Calculated properties

* tetragonal Pt₂TiGa (space group I4/mmm, No. 139): r2SCAN density 14.07 g/cm³, energy above competing phases 37 meV/atom, cohesive energy 5.58 eV/atom, states at Fermi level 0.36 per eV per atom
* Sc2OCl2 (space group P-3m1): r2SCAN+rVV10 density 3.45 g/cm³, energy above competing phases 61 meV/atom, cohesive energy 5.42 eV/atom, states at Fermi level 0.14 per eV per atom
* tetragonal B₂TeSe₄ (space group I4/m, No. 87): r2SCAN+rVV10 volume 21 Å³/atom
* monoclinic Al₃AsSe₃ (space group Cm, No. 8): r2SCAN+rVV10 with independent particles and HSE06's gap, at long wavelengths long-wave birefringence by independent particles 0.037, long-wave refractive index by independent particles 2.48